Calculated properties

chemisorbed oxygen on Mg(0001) with -3% lattice strain; PET-MAD (a learned potential); O adsorption energy at 1/4 ML coverage: -5.44 eV; oxygen adsorption energy for the coverage step from 1/4 to 1/2 ML: -5.66 eV; adsorption energy E_ads of the O added between 1/2 and 1 ML: -5.44 eV; perpendicular stretch frequency ν⊥ of O adatoms at 1/4 ML: 270 cm⁻¹